First-principles data

According to GGA-PBEsol, the band of the rock of NH2 bonded to Si (the higher in wavenumber of 2 such; 4 modes per cell) at the reacting site after the step N-MoF5* + N2H4 → N-MoF4(NHNH2)* + HF (earlier: MoF6 binds at N-H and loses F as HF; one surface proton had also moved) on β-Si3N4(0001) with 6.0 NH2/nm² and 6.0 NH/nm² (1.5 nm² cell) (remark: not checked against measurements; the product may have lower forms) has an out-of-plane IR intensity per cell of 15 km/mol. At the r2SCAN+rVV10 level, the band of the bend of SnH bonded to three Si (2 modes per cell) at the reacting site before the step Cl* + H* → HCl(g) (at neighbouring atoms of two dimers in one row (Si-Cl and Sn-H)) on otherwise clean Si(001)-2×1 (2.4 nm² cell) (remark: not checked against measurements) shows an out-of-plane IR intensity per cell of 0.2 km/mol.